First-principles data

Compound, Space group, Case, Method, Remark, EA [eV], experimental value
SnZrHfSe6, No. 149, "2D slab, 2 layers", PBE, -, 5.69, -
Bi2Sb4Se3Te6, No. 12, "2D slab, 1 layer", PBE+D3(BJ), -, 4.31, -
alpha-Bi2Se3, -, "2D slab, 1 layer", HSE06@PBE, -, 4.84, -
rutile GeO2 (100) surface, -, 11.2 Å film, WC, -, 6.61, -
MgLiBi, F-43m, "(110) surface, 9.3 Å film", PBE, "doubtful: the cells may differ in a second way, such as a distortion that only some of them made, so their differences needn't come from the stated change", 3.31, -
CuPt-ordered In2PAs (11-20) surface, -, 6.4 Å film, PBE, -, 4.44, -
Cs2PdI6, I4/mmm, "(100) surface, 13.3 Å film", PBEsol, -, 5.42, -
Ge5Si (11-20) surface, No. 156, "8.1 Å film, hydrogen-capped", r2SCAN, -, 3.35, -
CuLiS (11-20) surface, No. 194, 7.8 Å film, r²SCAN+D3(BJ), -, 3.07, -
LiSbO2, No. 99, "2D slab, 2 layers", LDA, doubtful, 3.70, -
NbCrO4 (100) surface, No. 119, 3.9 Å film, HSE06, doubtful: this k-mesh is coarse for a metal, 3.96, -
anatase HfO2 (100) surface, -, 6.0 Å film, PBEsol, -, 2.55, HfO2 (phase not stated): electron affinity = 2.7 eV